Computed values

Within MACE-MPA-0+D3(BJ) (machine-learned potential), rhombohedral Sc3InAlN5 (space group R3m) is found to have a formation energy per atom of -1.47 eV/atom.
Within MACE-MPA-0+D3(BJ) (machine-learned potential), rhombohedral ordered In0.5Ga0.5Se (space group R3m) is found to have a formation energy per atom of -0.54 eV/atom.
rhombohedral ordered Cd0.5Hg0.5S (space group R3m) was studied in PBE, where its formation energy per atom equals -0.40 eV/atom.
Within MACE-MPA-0 (machine-learned potential), MnZnTe2 (space group P-3m1) is found to have a formation energy per atom of -0.17 eV/atom.
monoclinic Sc5GaN6 (space group C2/m) was studied in PET-MAD-S 1.6+D3(BJ) (machine-learned potential), where its formation energy per atom equals -1.95 eV/atom.
rhombohedral GeSb2STe3 (space group R3m) was studied in rev-vdW-DF2, where its formation energy per atom equals -0.14 eV/atom.
monoclinic Cs3LaLu2S6 (space group C2/m) was studied in r2SCAN, where its formation energy per atom equals -2.13 eV/atom.
A 2D sheet of monoclinic ordered Cd0.5Zn0.5Br2 (space group C2/m) (1 layer) was studied in PET-OMAD-S+D3(BJ) (machine-learned potential), where its formation energy per atom equals -0.97 eV/atom.
Within PET-OMat-S (machine-learned potential), monoclinic In2Ga2AlAs5 (space group Cm) is found to have a formation energy per atom of -0.31 eV/atom.
Within TPSS, orthorhombic Pt3Au2Ag (space group Amm2) (remark: doubtful: it includes the strain energy of another functional's geometry) is found to have a formation energy per atom of 0.02 eV/atom.
monoclinic Zn3CdSe2S2 (space group Pm) was studied in PET-OMat-S (machine-learned potential), where its formation energy per atom equals -0.71 eV/atom.
monoclinic Mg2CdZnCu2O6 (space group Cm) was studied in MACE-MPA-0 (machine-learned potential), where its formation energy per atom equals -1.51 eV/atom.